Ru (space group #225) (uniaxial strain ⊥ (100), zero transverse strain) was studied in RPBE (remark: not checked against measurements; in r2SCAN an instability sets in before the peak), where its ideal strength in uniaxial strain (first peak of the true stress) equals 49.7 GPa and its engineering tensile strain at the peak stress equals 24 %.
adsorbed SiH₄ on the Si-terminated tetragonal-phase WSi₂(112) slab with a preadsorbed CH₃ coverage of 4.8 nm⁻² (cell cross-section 1.24 nm^2) was studied in rev-vdW-DF2, where its Si-H bond length within the adsorbate equals 1.49 Å.
Within DFT (PBEsol), polar Pca2₁ ZrO₂ with cation-site fractions of 6.25% Ca and 12.5% Ta (zero external stress, single Zr₂₆Ta₄Ca₂O₆₄ SQS cell, concerted ferroelectric switching by O migration across the cation layers via Pbcm) (remark: not checked against measurements) is found to have a switching barrier of 130.8 meV per formula unit, an energy of the reversed state relative to the start, with the dopants left in place of 3.1 meV per formula unit and a spontaneous polarization (half the charge switched along c) of 68.7 μC/cm².
Within HISS, an O vacancy with added SH near the interface of amorphous SiO₂ on amorphous InGaZnO₄ (1.3 Å into the a-InGaZnO₄ from interface 1) (remark: one site in one model; one charge is only metastable; the glass itself may hold the carrier; the passivant doesn't stay bonded at the defect; includes a wider rearrangement of the stack; an unsure charge correction; the same calculation in HSE06 missed its lab check) is found to have a transition level above valence band of amorphous InGaZnO4 (+5/+4) of 3.56 eV.
Within PBEsol ΔSCF on r2SCAN+rVV10 geometries, a surface Ta atom (bonded to 5 N, and to C of the adsorbate; 0.5 Å below the adsorbate-free surface's top heavy atom; one of 2 alike) beside intact adsorbed Ru(EtCp)2 on distorted, bare (100) slab of cubic TaN (surface coverage 0.65 nm⁻²) (remark: its lab check passed, but had no case like this; the thin slab distorts; the surface is metastable, as it has a lower form; a lower magnetic state wasn't used; partly dissociated, with a bond stretched by over 18%; the slab is probably too thin, so it may be 0.4 eV off; its calibration, in a metal, may not carry over; a bond of the surface opens) is found to have a core-level Ta 4f7/2 binding energy (from the Fermi level, calibrated to one measured line) of 23.71 eV.
Sulfur impurity on a carbon site at a pure-edge Lomer dislocation in C (space group #227) (Burgers vector 1/2⟨110⟩, line along ⟨110⟩, glide plane (001), core structure: 5/7 ring, one defect per 10.1 Å of line) was studied in HSE06 on r2SCAN geometries (remark: the same calculation in r2SCAN missed its lab check in Si; the crystal between the cell's cores is strongly sheared), where its binding energy to the dislocation (positive if they attract, Fermi level 0.03 eV above the valence band) equals 3.25 eV and its binding energy to the dislocation (positive if they attract, Fermi level 4.49 eV above the valence band) equals 7.50 eV.
An O atom (bonded to 3 In and 1 Zn at 2.02 to 2.21 Å) in amorphous phase of In-Ga-Zn-O with 3:2:1 cation stoichiometry (quenched structure 4, no defects) was studied in DFT (r2SCAN) (remark: such values missed their lab check; a learned potential made the glass), where its quadrupole coupling C_Q of ¹⁷O equals 1.58 MHz and its field-gradient asymmetry η equals 0.71.
the reaction cyclo[CH2CH2CH2CHCH2CH2CHCH]* → cod* + H* on Al/Cu-terminated η2-CuAl(001) (axes b < c < a) (cod: 1,5-cyclooctadiene) was studied in harmonic transition-state theory on RPBE//rev-vdW-DF2, where its log10 of the forward rate constant in s⁻¹ (200 °C) equals -1.1, its log10 of the forward rate constant in s⁻¹ (300 °C) equals 1.6, its log10 of the forward rate constant in s⁻¹ (400 °C) equals 3.5 and its log10 of the backward rate constant in s⁻¹ (300 °C, per site at unit coverages) equals 0.6.
An ordered monolayer of the aminosilane C10H12F5NSi (O-H* + R-SiMe2(NMe2) → O-SiMe2R* + HNMe2, R = pentafluorophenyl) on (0001) face of beta-Si₃N₄ covered with 6.0 OH and 6.0 NH per nm² (coverage 2 molecules nm⁻², 1 per surface cell) was studied in optB88-vdW on rev-vdW-DF2 geometries (remark: not checked against measurements; the uncoated surface has a lower, rebuilt form), where its reaction energy per molecule (from the uncoated surface and the gas, negative if favourable) equals -1.42 eV.
an N dangling bond (backed by two Si) with S in place of the N near the interface of Si3N4 on Si(001) (0.4 Å into the amorphous Si3N4 from interface 1) was studied in TASK (remark: one site in one model; one charge is only metastable; its depth differs with its charge; the same calculation in HSE06 missed its lab check), where its transition level above valence band of Si (+2/0) equals -1.47 eV and its transition level above valence band of Si (+1/0) equals -2.38 eV.
the complex of Si(OCH₃)₄ with atomic oxygen that precedes the gas-phase abstraction yielding Si(OCH₂)(OCH₃)₃ and OH (triplet state) was studied in ωB97X-D3(BJ), where its entropy at 298 K and 1 bar relative to the separated reactants equals -92.9 J/(mol K), its total Hirshfeld charge on the first reactant's atoms equals -0.02 e and its net spin population on the first reactant's atoms equals 0.05.
Within binary-encounter-Bethe (BEB) theory on G0W0 levels//ωB97X-D3(BJ), gaseous Mo(NtBu)(OH) (name: (tert-butylimido)(hydroxo)molybdenum) (remark: not checked against measurements) is found to have a total electron-impact ionization cross section at 50 eV of 21.0 Å², a total electron-impact ionization cross section at 70 eV of 22.2 Å², a total electron-impact ionization cross section at 100 eV of 21.6 Å², a total electron-impact ionization cross section at 200 eV of 17.2 Å², a total electron-impact ionization cross section at 500 eV of 10.1 Å² and a total electron-impact ionization cross section at 1000 eV of 6.14 Å².
Ir on Cd's site in wurtzite CdS (space group P63mc) was studied in G₀W₀@r2SCAN + r2SCAN+rVV10 relaxation energies (remark: spin-orbit coupling matters here, and is left out; less sure for a partly filled d or f shell; a charge may not be stable; an unsure finite-size correction; not converged with the cell's size; not checked against measurements), where its transition level above valence band (+3/+2) equals 0.13 eV.
Within RPBE, Zr diffusion along the Σ5(210)[001] STGB in fcc Cu (remark: the same calculation in r2SCAN missed its lab check; may depend on the cell's width) is found to have a migration barrier of the pair of substitutional Zr and a vacancy on Cu sites (along [1-20]) of 1.75 eV and a migration barrier of the Zr interstitial or interstitialcy (along [001]) of 1.30 eV.
An Er-for-Al substitution in Al₇BN₈ (space group #8) (chemically ordered alloy, 4b position with a first shell of 4 N at a mean radius of 1.90 Å, each μ fixed at its elemental-phase value) was studied in hybrid DFT (HSE06) (remark: the guest's 4f shell is frozen; not checked against measurements), where its formation energy with Fermi level in mid gap equals 1.14 eV, its most stable charge with Fermi level in mid gap equals 0.00 e, its formation energy with Fermi level at valence band top (charge +2) equals -1.03 eV and its formation energy with Fermi level at valence band top (charge 0) equals 1.14 eV.
A complex of a F-for-O substitution and a Lu-for-Hf substitution in baddeleyite-type HfO₂ (charge 0, on the O site with 3 Hf at 2.04 to 2.14 Å, atom: Hf with 6 O at 2.03 to 2.22 Å and 1 F at 2.11 Å, 2.1 Å from the defect) was studied in PBEsol ΔSCF on r2SCAN geometries (remark: such values missed their lab check, which had only other elements; the frozen core may make Hf's shifts 10 to 20% too large), where its core-level Hf 4f binding-energy shift (relative to the perfect crystal) equals 0.27 eV.
Within PBEsol at r2SCAN's lattice, interstitial H in cubic Sc2O3 (space group Ia-3) (charge -1, C3 symmetry, local vibrational mode: the highest of 2, 2-fold degenerate) is found to have a harmonic wavenumber (80-site cell, one k-point) of 1211 cm-1.
Within TASK on r2SCAN+rVV10 geometries, a wurtzite Al₀.₆₇Sc₀.₃₃N(0001) film sandwiched between two Pt(111) electrodes under short-circuit boundary conditions (8 cation planes thick, ordered alloy with zigzag chains of the rarer cation, fcc Pt strained to fit the film, abrupt single-domain model, with Ti in place of the metal of the electrode's first plane at its top interface, at the top electrode) (remark: the same calculation in r2SCAN+rVV10 missed its lab check; an electrode reconstructed; includes any change in the interface's bonding) is found to have a change in the electron barrier on polarization switching (pointing away from the electrode minus toward it) of -0.49 eV.
Within rev-vdW-DF2, atomic fluorine adsorbed on the aluminum-terminated (110) surface of Al₃Ti (lowest-energy site at a coverage of 1.4 F/nm²) is found to have a vibrational frequency of F in the fixed host (lowest of three modes) of 74 cm⁻¹, a vibrational frequency of F in the fixed host (middle of three modes) of 233 cm⁻¹ and a vibrational frequency of F in the fixed host (highest of three modes) of 341 cm⁻¹.
An O atom (bonded to 2 Si of the surface) of reacted MoOCl4 (split into Cl4Mo (on H) and O (on Si)) on Si(100)-(2×1), with one H on each dimer atom (coverage 0.85 per nm²) was studied in HSE06 ΔSCF on r2SCAN+rVV10 geometries (remark: not checked against measurements; other products may be lower), where its core-level O 1s binding-energy shift (relative to O bonded to Mo in gaseous MoOCl4) equals -3.25 eV.
Within transition-state theory on HSE06-D3(BJ)//r2SCAN+rVV10, the etch step (*NH)2(*O)Si(OH) + H2O(g) → (*NH)2Si(OH)2 + *OH (H2O breaking the Si-O back bond) on NH₂/OH/NH-terminated a-Si₂N₂O (1.7, 3.4 and 3.4 groups/nm², respectively) (attack on the 1.66 Å bond of the Si with pre-reaction bonds to O (1.62, 1.66 Å) and N (1.70, 1.73 Å), in a cell of 1.18 nm²) (remark: r2SCAN+rVV10 missed its lab check on barriers; a lower path may exist; its edge-sharing tetrahedra may be unusually reactive; one patch of a glass that a learned potential made; one site of one small amorphous model; the surface is metastable, as it has a lower form) is found to have a log10 of the rate of crossing the barrier in s⁻¹ (from the gas at 1 Torr, per free site, 250 °C) of -13.2, a log10 of the rate of crossing the barrier in s⁻¹ (from the gas at 1 Torr, per free site, 600 °C) of -6.9, a log10 of the rate constant of crossing the barrier in s⁻¹ (from the adsorbed state, 25 °C) of -25.3, a log10 of the rate constant of crossing the barrier in s⁻¹ (from the adsorbed state, 250 °C) of -9.0 and a log10 of the rate constant of crossing the barrier in s⁻¹ (from the adsorbed state, 600 °C) of -0.3.
A complex of a Ge-for-Y substitution and a N-for-O substitution in cubic Y₂O₃ (space group #206) (energetically preferred configuration in each charge state) was studied in DFT (r2SCAN) (remark: not checked against measurements), where its lowest principal value of the elastic dipole (positive if it expands the crystal) (charge -2, Fermi level at the valence band top) equals 7.9 eV, its middle principal value of the elastic dipole (positive if it expands the crystal) (charge -2, Fermi level at the valence band top) equals 8.9 eV and its highest principal value of the elastic dipole (positive if it expands the crystal) (charge -2, Fermi level at the valence band top) equals 14.0 eV.
A complex of a S-for-O substitution and a S-for-O substitution in β-Ga₂O₃ (space group #12) (energetically preferred configuration in each charge state) was studied in hybrid DFT (HSE06) (remark: the pair may not be bound; its two charges lie on unlike sites or axes; not checked against measurements), where its transition level above valence band (+2/0) equals 2.12 eV, its pressure coefficient of the transition level's height above the valence band (+2/0) equals 8 meV/GPa and its pressure coefficient of the transition level's depth below the conduction band (+2/0) equals 38 meV/GPa.
Within r2SCAN with half a core hole, an O atom (neighbours In at 2.06 Å (which has 5 O), In at 2.09 Å (6 O), In at 2.11 Å (5 O)) in amorphous InGaO_x (In/Ga = 3/1) (defect-free, melt-quenched sample 6, broadened by 1 eV, energy scale aligned to the experimental peak of ZnO) (remark: not checked against measurements; a learned potential made the glass) is found to have a peak cross-section of the O K-edge absorption (1st of 3 peaks) of 1.17 Mb, a peak cross-section of the O K-edge absorption (2nd of 3 peaks) of 0.90 Mb and a peak cross-section of the O K-edge absorption (3rd of 3 peaks) of 0.80 Mb.